Within r2SCAN+rVV10, BiSbSe2Te in P21/m (at 3 GPa) is found to have a volume of 28.0 Å³/atom. the Ti-Ag-Ga compound Ti₃AgGa₂ in P4/mmm, tetragonal was studied in DFT (PBEsol), where its volume equals 15.5 Å³/atom.